DFT results

## TiHfSiS₂ (P4/nmm, No. 129)
r2SCAN meta-GGA results
formation energy from the elements: -1.36 eV atom⁻¹

## BiInTe2 (Fd-3m)
r2SCAN+rVV10 results
atomic volume: 32.8 Å³ per atom

## BeCu₁₅B₁₆PSe₃₁ (P1, No. 1)
DFT (PBEsol) results
total magnetic moment per atom: 0.00 Bohr magnetons per atom

## NiCu₂ZnSb₂ (nickel copper zinc antimonide) (I2₁2₁2₁, No. 24)
RPBE results
remark: relaxed again to a volume 9% larger than its try's
RPBE adsorption energy of H: 0.07 eV

## LuTe3 (P-1)
r2SCAN+D4 results
atomic volume: 33.9 Å³ per atom

## HgIn15O24 (P-1)
r2SCAN meta-GGA results
atomic volume: 13.2 Å³ per atom

## Ti₉C₈As₂ (P-3m1, No. 164), rich: C
r2SCAN meta-GGA results
surface energy of the most stable facet and termination in the C-rich limit: 0.03 J/m²
work function Φ for the most stable facet and termination at the C-rich limit: 5.56 eV

## LaCoSi (P4/nmm)
r2SCAN meta-GGA results
G: 35 GPa
E: 85 GPa

## Al₁₀BeSi₅C₄N₁₂ (P3m1, No. 156)
HSE06 hybrid DFT results
calculated band gap: 4.31 eV

## intermetallic CsHf₁₁Bi₃ (P-3m1, No. 164)
r2SCAN meta-GGA results
mass per unit volume: 11.15 g cm⁻³
decomposition energy ΔEd (compound minus competing phases): 2 meV per atom
cohesive energy: 5.33 eV atom⁻¹
density of states at the Fermi level: 0.54 per eV per atom

## Al₇Te₈I₃Cl₂ (P1, No. 1)
r2SCAN+D4 results
total magnetic moment per atom: 0.00 Bohr magnetons per atom

## VGeSi (P4/nmm)
r2SCAN meta-GGA results
total magnetic moment per atom: 0.00 Bohr magnetons per atom

## UB₆O₁₂ (R-3, No. 148)
HSE06 hybrid DFT results
calculated direct band gap: 4.09 eV
calculated fundamental gap including spin–orbit effects: 3.84 eV

## ZrLu₂CaSeS₅ (P1, No. 1)
r2SCAN+rVV10 results
G: 32 GPa
E: 78 GPa

## Ba₃Pu₂O₇ (barium plutonium oxide) (Cmc2₁, No. 36)
r2SCAN+rVV10 results
max. atomic moment: 3.55 μB
magnetization: 0.00 T
magnetic energy difference ΔE = E_other − EFM (lowest-energy other order): -3 meV per magnetic atom

## Lu₃TaO₇ (lutetium tantalum oxide) (P2₁/c, No. 14)
r2SCAN meta-GGA results
total magnetic moment per atom: 0.00 Bohr magnetons per atom

## ScClF₂ (Cmcm, No. 63)
HSE06+D3 results
decomposition energy ΔEd (compound minus competing phases): 38 meV per atom

## intermetallic Ti₂Mn₂Pd₃Bi (P4/nmm, No. 129)
r2SCAN meta-GGA results
mass per unit volume: 8.21 g cm⁻³
decomposition energy ΔEd (compound minus competing phases): 125 meV per atom
cohesive energy: 4.15 eV atom⁻¹
density of states at the Fermi level: 0.53 per eV per atom

## Al₃LiP₂Te₂ (P-4m2, No. 115)
r2SCAN+rVV10 results
calculated band gap: 1.29 eV

## Na2Hf3N4 (R-3m)
DFT (PBEsol) results
atomic volume: 14.0 Å³ per atom

## LaTeI (Pnma, No. 62)
r2SCAN+rVV10 results
calculated direct band gap: 2.31 eV

## Ge₅O₂₅As₆ (P-31c, No. 163)
r2SCAN+rVV10 results
electron density-of-states effective mass: 0.44 m_e
hole density-of-states effective mass: 8.95 m_e
smallest vertical gap to the next band up among states near the conduction band edge: 0.40 eV
electron effective mass in the lightest direction: 0.44 m_e
heaviest principal electron mass: 0.46 m_e
absolute CBM offset between spin channels: 0.00 eV

## intermetallic Co₃Pt (P2₁/m, No. 11)
r2SCAN meta-GGA results
decomposition energy ΔEd (compound minus competing phases): 97 meV per atom
density of states at the Fermi level: 0.81 per eV per atom

## Cu₂SrGeSe₄ (P3₁21, No. 152)
HSE06 hybrid DFT results
calculated band gap: 1.69 eV